- ordered In0.75Ga0.25Se (Pm, #6): PBE+D3(BJ) directionally averaged hole effective mass (harmonic mean) 0.114 m₀, Hill shear modulus 15.96 GPa, Hill-averaged Young's modulus 40.23 GPa
- Ga4TeSSe2 (P3m1, #156): PBE+D3 directionally averaged hole effective mass (harmonic mean) 0.260 m₀, frequency of the highest optical mode at Γ in the computed cell 305.1 cm^-1
- MoSeTe (Cm, #8): r2SCAN directionally averaged hole effective mass (harmonic mean) 1.371 m₀
- ordered Hf0.5Zr0.5S2 (C2/m, #12), nanosheet, 1L nanosheet: r2SCAN+D3(BJ) directionally averaged hole effective mass (harmonic mean) 0.274 m₀